{"compound": "Al12Pt6Sr", "space_group": "R-3m", "method": "DFT-r2SCAN", "ε″ (interband, 3 eV)": 20, "ε″ (interband, 5 eV)": 7.1}
{"compound": "Ag2AlMgSr", "space_group": "I-4m2", "method": "DFT-r2SCAN", "ε″ (interband, 3 eV)": 5.4, "ε″ (interband, 5 eV)": 3.2}
{"compound": "NiPt2Zn", "space_group": "Cmmm", "method": "DFT-r2SCAN", "ε″ (interband, 3 eV)": 13, "ε″ (interband, 5 eV)": 5.7}
{"compound": "Mo8Nb3Ta", "space_group": "Immm", "method": "DFT-r2SCAN", "ε″ (interband, 0.5 eV)": 45, "ε″ (interband, 0.75 eV)": 45, "ε″ (interband, 1 eV)": 44, "ε″ (interband, 1.25 eV)": 38, "ε″ (interband, 1.5 eV)": 32, "ε″ (interband, 2 eV)": 25}
{"compound": "Au4Cu5Pd", "space_group": "P4/mmm", "method": "DFT-r2SCAN", "ε″ (interband, 3 eV)": 7.4, "ε″ (interband, 5 eV)": 4.8}
{"compound": "SmZn3", "space_group": "Pnma", "method": "DFT-r2SCAN", "ε″ (interband, 3 eV)": 16, "ε″ (interband, 5 eV)": 7.3}
{"compound": "BaCaSr2Zn", "space_group": "P4/mmm", "method": "DFT-r2SCAN", "ε″ (interband, 3 eV)": 3.3, "ε″ (interband, 5 eV)": 2.3}
{"compound": "As2S3Sc6Sn", "space_group": "C2/m", "method": "DFT-r2SCAN", "ε″ (interband, 0.5 eV)": 19, "ε″ (interband, 0.75 eV)": 11, "ε″ (interband, 1 eV)": 9.2, "ε″ (interband, 1.25 eV)": 8.5, "ε″ (interband, 1.5 eV)": 9.4, "ε″ (interband, 2 eV)": 11}